Simulation summary

Calculations on a single Nb adatom on Mo(100) with DFT-PBEsol yield a distance to the closest Mo atom at the energetically most favorable site of 2.57 angstrom, a vertical adatom height in the most favourable adsorption site, referenced to the clean surface's outermost atom of 1.46 angstrom, a Bader charge at the most stable site of 0.13 e and a size of the adatom's Hirshfeld spin moment at its lowest-energy binding site of 0.00 μ_B.